First-principles data

Q: What does DFT-PBEsol give for the band of the antisymmetric N-C stretch of CH3 bonded to N (mixed with the rock of CH3 bonded to N; skeletal bend at HfH bonded to five C, N and O; one mode per cell) at the reacting site after the step O-Hf(C5H5)(NMe2)2* → O-HfH(C5H5)(NMe2)* + MeN=CH2 (earlier: HfCp(NMe2)3 binds at O-H and loses NMe2 as HNMe2) on SiO2(101) (α-cristobalite, 4.9 single silanols/nm²) (1.6 nm² supercell) (remark: the product may have lower forms)?
A: The mean internuclear distance r of the bonds taking part in the stretch is 1.446 Å.